[DFT (r2SCAN)] a-InGaZnO4 at a low density of 5.53 g/cm³, O atom (bonded to 2 In and 1 Ga; to 2 In and 2 Ga without the defect; 3.01 Å from the defect) at interstitial H (charge -1; as a hydroxyl; nearest metals Ga at 2.3 Å, Ga at 2.4 Å, Ga at 3.0 Å, Ga at 3.0 Å and Ga at 3.1 Å) (remark: such values missed their lab check; a learned potential made the glass; metals trap two of the electrons, and in HSE06 such forms are almost never as stable as charge +1; includes a lasting rearrangement of the glass; the sign means little, as η is near 1): ¹⁷O C_Q = 3.03 MHz, asymmetry parameter of the nuclear quadrupole interaction = 0.95
[LAK on r2SCAN geometries] In-Ga-Zn oxide (amorphous, 1:2:1 metal atomic ratio), O atom (bonded to 3 Ga at 1.80 to 1.91 Å), non-defective cell, melt-quench realization 1 (remark: such values missed their lab check; a learned potential made the glass): ¹⁷O C_Q = 4.82 MHz